Computed values

| Crystal | Functional | Remark | log₁₀ of the upper-bound high-pressure-limit rate coefficient in s⁻¹ at 200 °C | log₁₀ of the upper-bound high-pressure-limit rate coefficient in s⁻¹ at 300 °C | log₁₀ of the upper-bound high-pressure-limit rate coefficient in s⁻¹ at 400 °C |
|---|---|---|---|---|---|
| gas-phase reaction La(vinyl)3 → La(vinyl)2 + vinyl | a collision-limit estimate on r²SCAN-D4//PBE0-D3(BJ) | not checked against measurements | -14.8 | -8.9 | -4.8 |
| gas-phase reaction Sn(CF3)Cl3 → SnCl3 + CF3 | a collision-limit estimate on CCSD(T)//PBE0-D3(BJ) | not checked against measurements | -7.2 | -2.6 | 0.7 |